bismuth aluminum sulfide Bi3AlS6 in R3m, No. 160, constrained to the Bi3AlSe6 lattice | r2SCAN+D3(BJ) (remark: without LO-TO splitting) | highest zone-center phonon frequency 323 cm-1
CsAsTe2 in R3m, No. 160 | GGA-PBEsol | elastic constant C33 60.74 GPa | elastic constant C44 18.74 GPa | Poisson's ratio (Hill average) 0.268 | longitudinal speed of sound in a polycrystal 3.119 km/s | transverse speed of sound in a polycrystal 1.756 km/s | elastic Debye temperature 179.0 K
Ge2MnSe4 in R-3m, at 1 GPa | HSE | net magnetic moment 0.54 μB/atom
Na6OSe2 in P-3m1, No. 164, constrained to the Na6OTe2 lattice | r²SCAN | mean distance to the nearest neighbour 2.498 Å | mean distance from the Se site to its 12 nearest neighbours 3.328 Å
sulphur (S) in Cmcm, No. 63 | HSE06+D3 | theoretical smallest direct gap 2.054 eV
RbCsS in P4/nmm | r²SCAN | volume 39.9 Å³/atom
Ca-Pd-Ag compound Ca2Pd3Ag in R-3m, No. 166 | HSE | density of states within about 0.2 eV of the Fermi level 0.306 states/eV per atom
sodium calcium lutetium hydride NaCaLuH6 in P-6, No. 174 | PET-OMat-S (machine-learned potential) (remark: without LO-TO splitting) | highest zone-center phonon frequency 1218 cm-1
magnesium silver boride Mg2Ag6B in Fm-3m, No. 225 | DFT-LDA | formation energy 0.05 eV/atom
Al3N2As in P3m1, No. 156 | MACE-MPA-0 (machine-learned potential) | lowest optical phonon at the zone centre (negative if imaginary) 38.14 cm⁻¹
Na4Br3F in Pm-3m, No. 221 | GGA-PBEsol | formation energy -1.81 eV/atom
cubic zinc dioxide | r²SCAN | lattice constant a 4.882 Å | density 5.558 g/cm³ | mean distance to the nearest neighbour 1.695 Å; vs experimental value: a = 4.871 Å (cubic, X-ray diffraction), density 5.6 g/cm³ (cubic, X-ray density, Z = 4)